Calculated properties

compound & symmetry & system & method & remark & result \\
\hline
orthorhombic Cu2CrGeSe4 & Pmn21, #31 & - & r2SCAN & - & density 5.312 g/cm³; mean distance to the nearest neighbour 2.409 Å; lattice constant a 8.081 Å; lattice constant b 6.634 Å; lattice constant c 6.619 Å; mean distance from the Cr site to its 4 nearest neighbours 2.527 Å \\
tetragonal Mg5CrNi2O8 & P4/mmm, #123 & - & LDA & doubtful: the run may have ended in a false, metastable or unconverged electronic or spin state & net magnetic moment 0.00 μB/atom \\
KBe2F5 & C2 & +1% uniaxial strain along [001], other dimensions held & mBJ & - & calculated band gap 12.39 eV \\
tetragonal W3Si2 & P4/mbm, #127 & cell parameters taken from Nb3Si2 & WC & - & calculated band gap 0.00 eV \\
trigonal CaMgCo2Si2 & P-3m1, #164 & - & TPSS & - & net magnetic moment 0.15 μB/atom \\
Pd3Al & Pm-3m & - & PET-OMAD-S (machine-learned potential) & - & volume 14.2 Å³/atom \\
rhombohedral Cd3HgS4 & R3m, #160 & (11-20) plane strained biaxially by +3%, remaining dimensions unchanged & Stillinger-Weber (force field) & - & energy relative to the unstrained cell 20.38 meV/atom; mean in-plane stress, positive in tension 4.133 GPa \\
LuGaO3 & Imma & - & SevenNet-0+D3(BJ) (machine-learned potential) & - & volume 10.9 Å³/atom \\
L12 ZrPt3 & Pm-3m, #221 & - & r2SCAN & - & bulk modulus 243 GPa \\
monoclinic Ti2TaNbCo4Al4 & Cm, #8 & (001)-plane biaxial strain: +1.5% & optB88-vdW & - & density of states within about 0.4 eV of the Fermi level 0.761 states/eV per atom \\
Be2Mg3Se2Te3 & R3m & - & r2SCAN & - & calculated band gap 1.94 eV \\
tetragonal Al2PSb & I-42d, #122 & - & MS1 & - & calculated smallest direct gap 1.627 eV \\